First-principles data

PBEsol gives brownmillerite-type In2Sr2O5 (under uniaxial strain of +1% in the [001] direction) an energy relative to the unstrained cell of 0.616 meV/atom and a uniaxial stress, positive in tension of 1.287 GPa. HSE12s predicts that the Nb-In compound Nb5In3 (Cmmm) has a calculated band gap of 0.00 eV. HSEsol gives the Mo-Ni compound Mo3Ni (Cmmm) a calculated band gap of 0.00 eV. r²SCAN+rVV10 predicts that Zn3MgS2Se2 (R3m) has a volume of 21.6 Å³ per atom. mBEEF predicts that FeCaSrBaO6 (F-43m) has a volume of 13.8 Å³ per atom. r²SCAN+D3(BJ)-ATM gives the cesium rubidium lithium iodide CsRbLi2I4 (Imm2) a mean electron effective mass of 0.36 electron masses. PBEsol gives the Ca-Ag-Sn compound CaAg2Sn (P4/mmm) a resistivity times mean free path, ρλ (in the basal plane) of 13.59 10⁻¹⁶ Ω m², a resistivity times mean free path, ρλ (along c) of 6.814 10⁻¹⁶ Ω m², a Poisson's ratio (Hill average) of 0.320, a longitudinal speed of sound in a polycrystal of 3.689 km/s, a transverse speed of sound in a polycrystal of 1.898 km/s and an elastic Debye temperature of 228.0 K. Tersoff (force field) predicts that SiC (P4_2/mnm) (under uniaxial strain of -3% in the [100] direction) has an energy relative to the unstrained cell of 10.26 meV/atom and a uniaxial stress, positive in tension of -10.30 GPa.